{"formula": "Ge4STeSe2", "sg": "Pm", "case": "-1% isotropic strain within the (001) plane", "xc": "DFT-PBEsol", "effective mass of electrons [m_e]": 0.25}
{"formula": "NaMoO3", "sg": "Pm-3m", "xc": "DFT-PBE", "remark": "doubtful", "electronic DOS in a window of about ±0.2 eV centered on the Fermi energy [states/eV per atom]": 0.213}
{"formula": "Sn3C2Ge", "sg": "P3m1", "case": "-3.6% isotropic strain within the (0001) plane", "xc": "DFT-PBEsol", "volume per atom [Å3/atom]": 19.2}
{"formula": "Ba2SnTiO6", "sg": "P4mm", "xc": "rigid-ion Morse (force field)", "remark": "doubtful", "relative energy E_rel (reference: Amm2 structure) [meV/atom]": -3.96}